{"compound": "TaWMo2Se8", "space_group": "Cm", "system": "+2.25% uniaxial strain along [001]", "method": "r²SCAN+rVV10", "remark": "doubtful", "average DOS within approximately ±0.4 eV of the Fermi level [states/eV per atom]": 0.250}
{"compound": "FeNi6Pt", "space_group": "Pmm2", "system": "(001) plane strained biaxially by -1.5%", "method": "GGA-PBE", "average DOS within approximately ±0.2 eV of the Fermi level [states/eV per atom]": 1.267, "spin polarization near the Fermi level [%]": -71.56, "highest spin moment of any atom [μ_B]": 2.915, "energy relative to the unstrained structure [meV atom⁻¹]": 5.267, "mean in-plane stress σ_∥ (positive = tensile) [GPa]": -4.944}
{"compound": "BInLa3", "space_group": "Pm-3m", "system": "constrained to the La3InC lattice", "method": "WC", "average DOS within approximately ±0.2 eV of the Fermi level [states/eV per atom]": 0.957}
{"compound": "InLi3N2", "space_group": "I41/amd", "method": "PET-OMat-S+D3(BJ) (machine-learned potential)", "remark": "without LO-TO splitting", "maximum zone-center phonon frequency (no LO-TO splitting) [cm-1]": 948}
{"compound": "ZnInAlO4", "space_group": "Imma", "system": "+2.25% shear strain between [100] and [001]", "method": "r²SCAN", "remark": "doubtful", "directionally averaged hole effective mass (harmonic mean) [m_0]": 1.554}
{"compound": "B2 OsSi", "system": "+4.5% shear, axes [110] and [001]", "method": "GGA-PBEsol", "remark": "without LO-TO splitting", "maximum zone-center phonon frequency (no LO-TO splitting) [cm-1]": 304}
{"compound": "Ni2SeO4", "space_group": "P4122", "method": "PBE+U", "E_form [eV atom⁻¹]": -1.05}
{"compound": "Ga2Ge2Te5", "space_group": "P-3m1", "method": "DFT-LDA", "DOS at E_F [states/eV per atom]": 0.423}
{"compound": "MgZnAl4Se8", "space_group": "F-43m", "method": "GGA-PBEsol", "cell parameter a [Å]": 10.65, "density [g cm⁻³]": 4.565, "nearest-neighbor distance averaged over all atoms [Å]": 2.507}
{"compound": "AsNaSeTe", "space_group": "P3m1", "method": "AM05", "E_form [eV atom⁻¹]": -0.25}
{"compound": "BiSSbTe2", "space_group": "R3m", "system": "(0001) plane strained biaxially by -1%", "method": "PBE+D3(BJ)", "remark": "doubtful", "static k value": 121.7}
{"compound": "K2Te", "space_group": "Fm-3m", "system": "at 2 GPa", "method": "GGA-PBE", "computed energy band gap [eV]": 2.44}
{"compound": "CoH3Zr", "space_group": "Cmcm", "method": "optB86b-vdW", "magnetic moment per atom [μB/atom]": 0.12}
{"compound": "LiNbS3", "space_group": "R3c", "method": "GGA-PBE", "volume [A^3/atom]": 19.6}
{"compound": "Co4NiSi10", "space_group": "Immm", "system": "(001) plane strained biaxially by -0.8%", "method": "GGA-PBEsol", "average DOS within approximately ±0.4 eV of the Fermi level [states/eV per atom]": 0.291, "energy relative to the unstrained structure [meV atom⁻¹]": 1.635, "mean in-plane stress σ_∥ (positive = tensile) [GPa]": -2.665}
{"compound": "CGeSi2", "space_group": "Cm", "system": "+3% uniaxial strain parallel to [100]", "method": "GGA-PBE", "volume [A^3/atom]": 15.1}